{"compound": "C13H8F2N4S", "space_group": "C2/c, #15", "method": "r2SCAN+rVV10 shifted to the HSE06 gap", "refractive index along the c axis at 589 nm": 1.69, "refractive index at 589 nm for light polarized along b": 2.08, "refractive index at 589 nm normal to the bc plane": 2.22}
{"compound": "AlMnGe", "space_group": "Cm, #8", "method": "r2SCAN", "electron occupation of the 4p subshell per germanium atom": 2.9, "DOS-weighted average of E − EF over occupied Ge 4p states [eV]": -4.45}